According to TM, a 2D sheet of Sn₂VSe₆ in R-3, No. 148 (1L nanosheet) (remark: not the ground state; doubtful) has a work function of 5.79 eV.
According to DFT (PBEsol), U4Ir4TlIn in P4/m has a formation energy of -0.29 eV per atom.
At the rVV10 level, a 2D sheet of SrH₂S₂ in P-3m1, No. 164 (1L nanosheet) shows an ionization potential of 5.38 eV.
At the hybrid DFT (HSE06) level, Pb replacing Si in HP3-SiS₂ (x_Pb = 12.5%) shows a calculated widest gap near the Fermi level of 2.676 eV and a calculated gap between filled and empty levels of 2.676 eV.